Task: estimate the DD-PBE0 on HSE06 geometries result for a Sc dopant on a Hf site adjacent to a Si dopant on a Hf site in monoclinic HfO₂ (P2₁/c) (charge -2, spin 1/2, about C1 symmetry, nucleus: O with 3 Hf at 2.06 to 2.15 Å, 2.78 Å from the atom with the most spin).
Answer: isotropic hyperfine parameter a for ¹⁷O -28.4 MHz, anisotropic ¹⁷O hyperfine coupling constant b (A∥ = a + 2b) -2.78 MHz, e²qQ/h for ¹⁷O -0.78 MHz and atomic spin population (Voronoi partitioning) 0.035 electrons

Q: What does r²SCAN on HSE06 geometries give for a N dopant on an O site adjacent to a Mg vacancy defect in MgO (charge +1, spin 1, about Cs symmetry, nucleus: O with 5 Mg at 2.00 to 2.07 Å, 2.97 Å from the atom with the most spin) (remark: in a test radical the isotropic part was over 25% off the all-electron value)?
A: The isotropic hyperfine parameter a for ¹⁷O is -2.55 MHz and the anisotropic ¹⁷O hyperfine coupling constant b (A∥ = a + 2b) is -1.75 MHz.

Q: What does r²SCAN on HSE06 geometries give for a Mg dopant on a Zr site adjacent to a Ta dopant on a Zr site in monoclinic O₂Zr (charge 0, spin 1/2, about C1 symmetry, nucleus: O with 2 Zr at 2.02 Å and 1 Mg at 2.12 Å, 2.73 Å from the atom with the most spin) (remark: this charge is never the stable one; in a test radical the isotropic part was over 25% off the all-electron value)?
A: The isotropic hyperfine parameter a for ¹⁷O is -9.51 MHz and the anisotropic ¹⁷O hyperfine coupling constant b (A∥ = a + 2b) is -9.08 MHz.

Q: What does r²SCAN on HSE06 geometries give for a Bi dopant on a Si site in low quartz (O₂Si) (charge 0, spin 1/2, about C1 symmetry, nucleus: O with 1 Si at 1.62 Å and 1 Bi at 2.11 Å, with the most spin) (remark: in a test radical the isotropic part was over 25% off the all-electron value)?
A: The isotropic hyperfine parameter a for ¹⁷O is -89.3 MHz and the anisotropic ¹⁷O hyperfine coupling constant b (A∥ = a + 2b) is -50.3 MHz.

Q: What does HSE06 hybrid DFT give for a W dopant on a Hf site in HfO₄Zr (Pc) (polar orthorhombic phase, Hf and Zr in alternate (001) planes, charge -1, spin 3/2, about C1 symmetry, nucleus: O with 1 Hf at 2.03 Å and 2 Zr at 2.03 to 2.14 Å, 2.8 Å from the atom with the most spin)?
A: The isotropic hyperfine parameter a for ¹⁷O is -9.98 MHz, the anisotropic ¹⁷O hyperfine coupling constant b (A∥ = a + 2b) is -0.99 MHz, the atomic spin population (Voronoi partitioning) is 0.040 electrons, the spin-up minus spin-down s occupation in the atom's PAW sphere is 0.003 electrons and the spin-up minus spin-down p occupation in the atom's PAW sphere is 0.010 electrons.

Task: estimate the PBEsol on HSE06 geometries result for a Li dopant on a Ga site adjacent to a Si dopant on a Ga site in monoclinic Ga₂O₃ (charge +1, spin 1, on the Ga site with 4 O at a mean 1.84 Å and the Ga site with 4 O at a mean 1.84 Å, about C1 symmetry, nucleus: O with 2 Ga at 1.90 to 2.01 Å and 1 Li at 1.95 Å, 2.95 Å from the atom with the most spin).
Answer: isotropic hyperfine parameter a for ¹⁷O -15.7 MHz, anisotropic ¹⁷O hyperfine coupling constant b (A∥ = a + 2b) -47.2 MHz, e²qQ/h for ¹⁷O -7.65 MHz and atomic spin population (Voronoi partitioning) 0.638 electrons

Q: What does HSE06 hybrid DFT give for a Ga dopant on an Al site adjacent to a Mg dopant on an Al site in theta-Al₂O₃ (charge +1, spin 1, on the Al site with 4 O at a mean 1.77 Å and the Al site with 6 O at a mean 1.93 Å, about C1 symmetry, nucleus: O with 2 Al at 1.83 to 1.97 Å and 1 Mg at 2.12 Å, with the most spin)?
A: The isotropic hyperfine parameter a for ¹⁷O is -25.1 MHz, the anisotropic ¹⁷O hyperfine coupling constant b (A∥ = a + 2b) is -60.9 MHz, the e²qQ/h for ¹⁷O is -13.8 MHz, the η_EFG is 0.30, the atomic spin population (Voronoi partitioning) is 0.805 electrons and the spin-up minus spin-down s occupation in the atom's PAW sphere is 0.012 electrons.

Task: estimate the PBEsol on HSE06 geometries result for an As dopant on a Ge site adjacent to a F dopant on an O site in rutile GeO₂ (P4₂/mnm) (charge +1, spin 1/2, about Cs symmetry, nucleus: O with 2 Ge at 1.88 to 1.89 Å and 1 As at 1.93 Å, 1.93 Å from the atom with the most spin, mean of 2 alike) (remark: this charge is never the stable one).
Answer: isotropic hyperfine parameter a for ¹⁷O -104 MHz, anisotropic ¹⁷O hyperfine coupling constant b (A∥ = a + 2b) -13.5 MHz, e²qQ/h for ¹⁷O 7.98 MHz and atomic spin population (Voronoi partitioning) 0.089 electrons